Simulation summary

| compound | space group | method | result |
|---|---|---|---|
| InSnAsSe | P3m1, trigonal | r²SCAN+rVV10 | field gradient Vzz (As) -6.21 ×10²¹ V/m²; field gradient's asymmetry (As) 0.00; quadrupole coupling size (As) 46.7 MHz; highest NQR line (As) 23.3 MHz; field gradient Vzz (Se) -9.06 ×10²¹ V/m²; field gradient's asymmetry (Se) 0.00 |
| Sr2Zn2O2TeS | P3m1, trigonal | r2SCAN meta-GGA | shear modulus 29.6 GPa; Young's modulus 76.0 GPa; Poisson ratio 0.29; density 4.85 g/cm³; hydrostatic bulk modulus 58.3 GPa; universal anisotropy index 0.12 |